1. SrZrAs2O8 (C2/m): r2SCAN, harmonic min. optical phonon freq. at Γ (DFT-r2SCAN, neg. if imag.) -42 1/cm, r2SCAN frequency of the highest-lying Γ phonon before the LO-TO correction 947 1/cm, softest cell-doubling zone-boundary phonon in r2SCAN (imaginary frequencies given as negative) -55 1/cm, r²SCAN minimum phonon frequency (negative if imaginary, otherwise set to 0) -55 1/cm, ω_max (r2SCAN) 964 1/cm
2. TiZr5N6 (C2/m), (101) face: the study of adsorption in HSE06 (starting from r2SCAN's structures) E_ads(S) from HSE06 -3.18 eV